At the DFT-HSE06 level, the fluorine interstitial in gallium nitride (most favourable atomic arrangement for each defect charge) (remark: not checked against measurements) shows a relaxation volume ΔV_rel of the -1 charge state, Fermi energy at the valence band edge of 8.3 Å^3, a relaxation volume ΔV_rel of the -1 charge state, Fermi energy at the conduction band edge of 2.2 Å^3, a biaxial strain coefficient of the formation energy ((001) plane, tensile strain positive) in charge state -1, Fermi energy at the valence-band maximum of -131 meV/% and a formation energy strain slope, uniaxial tension ∥ [100], q = -1, EF − E_VBM = 0 of -44 meV/%.

According to r²SCAN+rVV10, the etch step *ReO2 + *O → ReO3(g) (the Re is an adatom, and takes O from the terrace) on Re(0001) with its terrace covered by 1.0 O per nm² (cell area 1.05 nm²) (remark: the open-shell product is less sure) has a ZPE correction to the reaction energy toward the non-interacting products of -0.03 eV.

At the r²SCAN-D4/SMD//B3LYP-D4 with 12 explicit outer waters level, the aqueous equilibrium [Sb(OH)4]⁻ + H4SiO4 ⇌ [Sb(H2SiO4)(OH)2(H2O)]⁻ + H2O (ligand, in any protonation state: silicate) (remark: not checked against measurements, and ωB97M-V/SMD's mean absolute error on binding constants is 1.8 log units) shows a logarithmic equilibrium constant log K at 25 °C of 3.0.

At the LAK on r²SCAN geometries level, an H atom (of a hydroxyl; nearest O at 0.981 and 2.05 Å; its O has Zn at 2.04 Å (which has 4 O), In at 2.21 Å (6 O), In at 2.27 Å (5 O)) at interstitial H (charge +1; as a hydroxyl; nearest metals Zn at 2.4 Å, Zn at 2.5 Å, In at 2.6 Å, In at 2.7 Å and In at 2.9 Å) in amorphous In-Zn oxide (In:Zn = 2:1) (remark: such values missed their lab check, which had only other elements; a learned potential made the glass) shows a ²H NMR quadrupolar coupling parameter C_Q of 0.248 MHz and an electric field gradient asymmetry parameter of 0.02.